Compound & Space group & System & Functional & Remark & Result \\
\hline
TaNbRu4Rh2 & P4/mmm & Ti substituting for Nb, 1 in 4 & optB88-vdW & doubtful: it includes the strain energy of another functional's geometry & substitutional energy -0.33 eV \\
Sc8Si3Te4Se & R-3m & Bi substituting for Sc (next to 3 Si and 3 Te), 1 in 16 & r2SCAN meta-GGA & - & substitutional energy 2.94 eV \\
La$_6$GeTe$_3$S$_2$ & C2/m & (010) face, 6.4 Å thick layer & DFT-LDA & doubtful: it includes the strain energy of another functional's geometry & surface formation energy 0.94 J/m2 \\
Ga$_2$InN$_2$As & P3m1 & - & GGA-PBEsol & - & DOS near E$_F$ (about ±0.2 eV) 0.094 states/eV per atom; Hill shear modulus 39.65 GPa; VRH-averaged elastic modulus E 106.1 GPa; elastic modulus C$_{11}$ 165.8 GPa; elastic modulus C$_{12}$ 85.66 GPa; elastic modulus C$_{13}$ 66.25 GPa \\